Within GGA-PBEsol, SnGeSi4O12 [C2] (remark: doubtful) is found to have a directional harmonic mean hole mass ⟨1/m_h*⟩⁻¹ of 3.211 m0.
An atomically thin sheet of Sb4Se5S was studied in PET-OMAD-S (machine-learned potential), where its formation energy from the elements equals -0.22 eV per atom.
A neutral vacant oxygen site (Va_O) (next to 2 Cd, 1 Mg and 1 Sn) in Mg2CdSnO4 [Pm] (32-atom simulation cell, with respect to the elemental phases) was studied in LDA (remark: doubtful: it includes the strain energy of another functional's geometry), where its formation energy equals 4.17 eV.
A phosphorus-for-carbon substitution (P_C) in Nb2CAl [R-3m] (substitution level 1/7) was studied in GGA-PBE, where its ΔE_sub equals 1.45 eV.
CuAu-type InGaP2 was studied in GW (G₀W₀@PBEsol), where its calculated band gap equals 1.57 eV. Experiment gives Ga0.5In0.5P (alloy, F-43m) a band gap of 1.9 eV (298 K, direct, random alloy (disordered Ga/In)).
A phosphorus-for-sulfur substitution (P_S) (site 2 of 2) in WSeS (tungsten sulfoselenide) [P-6m2] (substitution level 1/12) was studied in LDA (remark: doubtful: it includes the strain energy of another functional's geometry), where its ΔE_sub equals 1.81 eV.
Within GGA-PBE, the (100) surface of Cs2S3 [Cmc21] (11.4 Å film) (remark: doubtful: it includes the strain energy of another functional's geometry) is found to have an E_surf of 0.19 J m-2.
Within SevenNet-l3i5 (machine-learned potential), a neutral vacant lead site (Va_Pb) in B1 lead selenide (supercell size: 32 atoms, chemical potential limit: Pb-rich) is found to have a formation energy of 1.57 eV.